Si(110) with all other surface sites terminated by H, reaction Ga(CH3)2* + H* → GaCH3* + CH4(g) (elimination from an adsorbed fragment; the group's CH3 leaves with the other site's H, and its Ga atom bonds to that site) at two bonded surface atoms (Si-Ga(CH3)2 and Si-H), simulation cell of area 1.25 nm²
functional: r2SCAN+rVV10
C-H distance at the transition state (a bond that the reaction forms): 1.44 Å
Ga-Si distance at the transition state (a bond that the reaction forms): 2.83 Å
Ga-C distance at the transition state (a bond that the reaction breaks): 2.21 Å
Si-H distance at the transition state (a bond that the reaction breaks): 1.94 Å
lower bound on the transition state's imaginary frequency: 1275 cm-1

AlSb (110) surface, otherwise clean, reaction CH3* + H* → CH4(g) (recombinative desorption) at two bonded surface atoms (Al-CH3 and Sb-H), surface supercell of 1.61 nm²
functional: r2SCAN+rVV10
C-H distance at the transition state (a bond that the reaction forms): 1.61 Å
Al-C distance at the transition state (a bond that the reaction breaks): 2.09 Å
Sb-H distance at the transition state (a bond that the reaction breaks): 2.00 Å
lower bound on the transition state's imaginary frequency: 998 cm-1